compound & system & functional & remark & electronic energy of the addition intermediate Int2 relative to the separated-reactant asymptote [kJ mol⁻¹] & relative electronic energy of TS3 (Si–O bond forming, separated reactants = 0) [kJ mol⁻¹] \\
\hline
water-induced Si–N bond scission in aqueous Si(NH2)3-N(CH3)SiH3 (a molecular model of SiCN) & 3 further explicit waters, in pure water, associative path & ωB97M-V/SMD//B3LYP-D4 & this method missed its lab check & -62.5 & -5.0 \\